Computed values

formula  symmetry  case  theory  remark  result
NbPdSi  Pnma  relaxed using the r2SCAN functional, b the shortest axis and c the longest  r2SCAN + spin-orbit coupling + Boltzmann transport with a constant relaxation time  the same calculation in r2SCAN missed its lab check on Hall coefficients for a constant mean free path  ordinary R$_H$ at 295 K (H ∥ a, low-field limit, negative if electron-like) -3.56 ×10⁻¹⁰ m³/C; ordinary Hall coefficient for B ∥ b and ω$_{cτ}$ ≪ 1 at 295 K (R$_H$ < 0 for electrons) -5.85 ×10⁻¹⁰ m³/C; low-field ordinary Hall coeff. (295 K, B ∥ c, n-type negative) -2.67 ×10⁻¹⁰ m³/C; low-field ordinary Hall constant at 295 K, averaged over field directions (positive if hole-like) -4.02 ×10⁻¹⁰ m³/C
Ba$_3$Ge$_2$N$_2$  P2$_1$/m  relaxed using the r2SCAN functional, b the shortest axis and c the longest  r2SCAN + spin-orbit coupling + Boltzmann transport with a constant relaxation time  the same calculation in r2SCAN missed its lab check on Hall coefficients for a constant mean free path; without dispersion, so weakly bound layers or chains may lie too far apart; a component's sign depends on the scattering that is assumed; so anisotropic that a polycrystal's value can lie far from the mean; numerically unsure, as it hardly conducts in one direction  low-field ordinary Hall constant at 295 K, averaged over field directions (positive if hole-like) -11.3 ×10⁻¹⁰ m³/C
hexagonal Ni$_3$Sn  -  cell and coordinates from the r²SCAN meta-GGA  HSE06 + Boltzmann transport with a constant relaxation time  the same calculation in r2SCAN missed its lab check on Hall coefficients for a constant mean free path; the mean Hall coefficient's sign depends on the scattering that is assumed; so anisotropic that a polycrystal's value can lie far from the mean  ordinary R$_H$ at 295 K (H ∥ a, low-field limit, negative if electron-like) -0.410 ×10⁻¹⁰ m³/C; low-field ordinary Hall coeff. (295 K, B ∥ c, n-type negative) -1.42 ×10⁻¹⁰ m³/C; low-field ordinary Hall constant at 295 K, averaged over field directions (positive if hole-like) -0.745 ×10⁻¹⁰ m³/C
Au$_2$Ga$_2$Sr  P4/nmm  cell and coordinates from the r²SCAN meta-GGA  HSE06 + Boltzmann transport with a constant relaxation time  the same calculation in r2SCAN missed its lab check on Hall coefficients for a constant mean free path; the mean Hall coefficient's sign depends on the scattering that is assumed; so anisotropic that a polycrystal's value can lie far from the mean  ordinary R$_H$ at 295 K (H ∥ a, low-field limit, negative if electron-like) 0.120 ×10⁻¹⁰ m³/C; low-field ordinary Hall coeff. (295 K, B ∥ c, n-type negative) -0.794 ×10⁻¹⁰ m³/C; low-field ordinary Hall constant at 295 K, averaged over field directions (positive if hole-like) -0.184 ×10⁻¹⁰ m³/C
CsCl-type AuLu  -  cell and coordinates from the r²SCAN meta-GGA  PBEsol + Boltzmann transport with a constant relaxation time  the same calculation in r2SCAN missed its lab check on Hall coefficients for a constant mean free path  295 K ordinary Hall coeff. (low field, − for electrons, + for holes) 1.00 ×10⁻¹⁰ m³/C
HfP$_2$  Pnma  relaxed using the r2SCAN functional, b the shortest axis and c the longest  r2SCAN + Boltzmann transport with a constant mean free path  this method missed its lab check; the mean Hall coefficient's sign depends on the scattering that is assumed; the bands' parts of the mean Hall coefficient nearly cancel, so unequal scattering could change even its sign; so anisotropic that a polycrystal's value can lie far from the mean  ordinary R$_H$ at 295 K (H ∥ a, low-field limit, negative if electron-like) 35.5 ×10⁻¹⁰ m³/C; ordinary Hall coefficient for B ∥ b and ω$_{cτ}$ ≪ 1 at 295 K (R$_H$ < 0 for electrons) -43.0 ×10⁻¹⁰ m³/C; low-field ordinary Hall coeff. (295 K, B ∥ c, n-type negative) 2.35 ×10⁻¹⁰ m³/C; low-field ordinary Hall constant at 295 K, averaged over field directions (positive if hole-like) -1.73 ×10⁻¹⁰ m³/C
B$_2$Mo$_2$Ru  Pnnm  r²SCAN geometry, c < a < b setting  HSE06 + Boltzmann transport with a constant mean free path  the same calculation in r2SCAN missed its lab check; the mean Hall coefficient's sign depends on the scattering that is assumed; so anisotropic that a polycrystal's value can lie far from the mean  ordinary R$_H$ at 295 K (H ∥ a, low-field limit, negative if electron-like) -2.08 ×10⁻¹⁰ m³/C; ordinary Hall coefficient for B ∥ b and ω$_{cτ}$ ≪ 1 at 295 K (R$_H$ < 0 for electrons) -0.217 ×10⁻¹⁰ m³/C; low-field ordinary Hall coeff. (295 K, B ∥ c, n-type negative) 0.304 ×10⁻¹⁰ m³/C; low-field ordinary Hall constant at 295 K, averaged over field directions (positive if hole-like) -0.665 ×10⁻¹⁰ m³/C
Cu$_4$RbSe$_3$  P4/mmm  cell and coordinates from the r²SCAN meta-GGA  r2SCAN + spin-orbit coupling + Boltzmann transport with a constant mean free path  the same calculation in r2SCAN missed its lab check; so anisotropic that a polycrystal's value can lie far from the mean  ordinary R$_H$ at 295 K (H ∥ a, low-field limit, negative if electron-like) 14.5 ×10⁻¹⁰ m³/C; low-field ordinary Hall coeff. (295 K, B ∥ c, n-type negative) 7.44 ×10⁻¹⁰ m³/C; low-field ordinary Hall constant at 295 K, averaged over field directions (positive if hole-like) 12.1 ×10⁻¹⁰ m³/C